DFT results

Compound  Space group  Case  Method  Remark  Result
CdCl2  -  sheet, two layers, turned 180°, Cl over a deeper Cl  HSE03  -  electron affinity χ 3.85 eV
Pd2Fe2CoPtNi2  Pmmm  2 + 2 superlattice  revPBE  -  mean density of states in a window of roughly ±0.4 eV centred on EF 0.849 states/eV per atom; DOS spin polarization near EF -57.10 %; largest atomic spin magnetic moment 3.197 μB
Ti2TaNbRu4  P4/mmm  1 + 1 superlattice  rSCAN  -  mean density of states in a window of roughly ±0.4 eV centred on EF 0.634 states/eV per atom
AuCu3-type ThSn3  -  -  SCAN  doubtful: it includes the strain energy of another functional's geometry  heat of formation -0.48 eV atom⁻¹
CdHgSe2  P3m1  4 + 4 superlattice  DFT (LDA)  -  atomic volume 27.8 A^3/atom
Hg4Se2TeS  P3m1  1 + 1 superlattice  Stillinger-Weber (force field)  -  Voigt–Reuss–Hill shear modulus 17.23 GPa; Young's modulus (Voigt–Reuss–Hill average) 46.45 GPa; second-order elastic constant C11 72.53 GPa; second-order elastic constant C12 39.93 GPa; second-order elastic constant C13 37.69 GPa; second-order elastic constant C33 82.22 GPa
Sc2In2AlGaN6  Cm  2 + 2 superlattice  DFT-PBE  -  mean interatomic distance between aluminum and its 4 nearest neighbouring atoms 1.917 angstrom; mean interatomic distance between gallium and its 4 nearest neighbouring atoms 1.975 angstrom
MoWN2  P3m1  2 + 2 superlattice  PET-OMat-S (machine-learned potential)  -  Voigt–Reuss–Hill shear modulus 206.1 GPa; Young's modulus (Voigt–Reuss–Hill average) 521.1 GPa; largest normal-mode wavenumber at the simulation cell's Brillouin-zone center 621.1 cm⁻¹
TaS2 (tantalum(IV) sulfide)  -  2D sheet  rev-vdW-DF2  -  heat of formation -1.10 eV atom⁻¹
Ga2PAs  Cm  -  PET-OMAD-S (machine-learned potential)  -  heat of formation -0.35 eV atom⁻¹
HfTiO4 (hafnium titanate)  I-4m2  1 + 1 superlattice  LDA+U  -  atomic volume 12.4 A^3/atom
LaLuTa2O8  C2  1 + 1 superlattice  DFT-PBE  -  directionally averaged hole effective mass (harmonic mean) 1.998 m_e
YLuO3  P-3m1  4 + 4 superlattice  DFT-PBE  -  directionally averaged hole effective mass (harmonic mean) 1.176 m_e
Sr2SeSO6  P-1  2 + 2 superlattice  DFT-PBEsol  -  mean interatomic distance between selenium and its 3 nearest neighbouring atoms 1.713 angstrom
Y4AlGaN6  P-3m1  1 + 1 superlattice  DFT-PBEsol  doubtful: it includes the strain energy of another functional's geometry  heat of formation -1.38 eV atom⁻¹
PtSe2  -  sheet, two layers, parallel, Se over a deeper Se  PBE+D3(BJ)  -  electron affinity χ 4.59 eV